PET-MAD-S 1.6 (machine-learned potential) predicts that a sheet of Hf2ZrSe4STe has a ΔE_mix vs. isostructural 2D Hf2ZrS5Te and 2D Hf2ZrSe5Te of 3.078 meV per atom.